In2S3 in I41/amd, Pb incorporated on the In sublattice (site 2 of 3), 1 out of 16 / r2SCAN / unit cell dimension a 7.731 Å / unit cell dimension c 32.67 Å / average distance from the dopant site to its 4 nearest neighbors 2.647 Å / relative change in mean atomic volume 1.485 %
TaW5Mo6 (001) in Immm, film 6.7 angstroms in thickness / r2SCAN / ⟨dNN⟩ 2.690 Å / separation of the film's two opposite outermost atomic planes 4.449 Å / minimum nearest-neighbour distance 2.647 Å
Nb2Mo in I4/mmm, (001) surface, 19.4 Å film / PBEsol / N(E) within ~0.2 eV of EF 1.018 states/eV per atom
Ba4PdCuZn2 in P-6m2, Au incorporated on the Pd sublattice, 1 out of 4 / PBEsol / N(E) within ~0.4 eV of EF 0.830 states/eV per atom
RbLiCl2 in Cmcm, (100) surface, 8.2 Å film / HSE06 / calculated band gap Eg 5.88 eV
YSc2GaN4 in Pm, Mg incorporated on the Sc sublattice (site 2 of 2), 1 out of 8 / r2SCAN / unit cell dimension a 4.779 Å / unit-cell edge length b 3.593 Å / unit cell dimension c 6.444 Å / average distance from the dopant site to its 4 nearest neighbors 2.147 Å / relative change in mean atomic volume -0.828 %
TaTi2Si3 in P2/m, neutral vacant Si site (next to 4 Si, 4 Ta and 4 Ti), 36 atoms/cell / PBEsol / N(E) within ~0.4 eV of EF 0.626 states/eV per atom
L21 ErAg2In (110), film 4.9 angstroms in thickness / PBEsol / total magnetic moment per atom 0.60 μB/atom
MgS2O7 in P-1, V substituting for S (4-fold site), 1 in 8 / HSE06 / energy of substitution -1.25 eV
SrPdGa4 in Cmcm / PBEsol / mean atomic volume 19.1 Å^3/atom
Hf5Se4 in I4/m, neutral vacant Se site, Hf-rich case, periodic cell with 27 atoms / PET-OMAD-S (machine-learned potential) / defect formation enthalpy ΔHf 1.64 eV
1T-ZrTe2, Y incorporated on the Zr sublattice, 1 out of 9 / PET-MAD-S 1.6 (machine-learned potential) (remark: doubtful: it includes the strain energy of another functional's geometry) / energy of substitution -0.64 eV
InGa2Te2Se in Cm / r2SCAN+D3(BJ) / E_f -0.48 eV atom⁻¹
RbKBi2O4 (100) in C2, film 13.1 angstroms in thickness / HISS+SOC / IP 5.96 eV
TiRh6Al5 in Cmmm / PBEsol+DMFT / long-time d-shell moment in the paramagnet (maximum over sites) 0.092 μB / maximum equal-time d-shell moment 1.517 μB / quasiparticle mass enhancement 1.107
Ga8PAs6Sb in Pm, neutral vacant Ga site (site 3 of 8), 32 atoms/cell / HSE06 / calculated maximum gap around the Fermi energy 0.791 eV / calculated HOMO-LUMO gap 0.000 eV